When the removal of one surface atom as TiBr4(g) on rearranged form of bare C54-TiSi2(001), after adsorbing 11.5 Br per nm² (1.57 nm² cell) is calculated with rev-vdW-DF2//r2SCAN+rVV10 (remark: not checked against measurements; a rebuilt layer, which a real surface needn't reach; an upper bound), the lowest removal energy found among the sites, with any ligands supplied by the surface is 0.34 eV.

When the removal of one surface atom as AuCl(g) on Cl/Au(100) with 8.9 Cl atoms nm⁻² adsorbed on the originally clean surface (periodic surface cell, 1.34 nm² in area) is calculated with r2SCAN+rVV10 (remark: not checked against measurements; a rebuilt layer, which a real surface needn't reach; an upper bound), the lowest removal energy found among the sites, with any ligands supplied by the surface is 2.85 eV.

When the removal of one surface atom as SiCl2(g) on Si(111), with one H on each top Si atom, after adsorbing 1.7 HCl per nm² (1.15 nm² cell) is calculated with HSE06//r2SCAN+rVV10 (remark: not checked against measurements; a rebuilt layer, which a real surface needn't reach; an upper bound), the lowest removal energy found among the sites, with any ligands supplied by the surface is 1.56 eV.

When the removal of one surface atom as CF4(g) on initially bare 4H-SiC(11-20), after adsorbing 14.9 F per nm² (1.07 nm² cell) is calculated with HSE06//r2SCAN+rVV10 (remark: not checked against measurements; a rebuilt layer, which a real surface needn't reach; an upper bound), the lowest removal energy found among the sites, with any ligands supplied by the surface is 5.77 eV.

When the removal of one surface atom as SiBr3(g) on Br/Si0.5Ge0.5(100)-p(2×2) (buckled dimers) at 13.1 Br nm⁻², from the clean surface (periodic surface cell, 1.23 nm² in area) is calculated with HSE06//r2SCAN+rVV10 (remark: not checked against measurements; a rebuilt layer, which a real surface needn't reach; an upper bound; one random arrangement of the alloy), the lowest removal energy found among the sites, with any ligands supplied by the surface is 1.70 eV.